Calculated properties

Calculations on a C vacancy near the interface of SiO2 on 4H-SiC(11-20) (2.3 Å into the 4H-SiC from interface 1, at a site bonded to 4 Si) with r2SCAN (remark: one site in one model; one charge is only metastable; involves a charge that breaks a bond of the interface's own; the same calculation in HSE06 missed its lab check) yield a transition level above valence band of 4H-SiC (-1/-2) of 2.72 eV.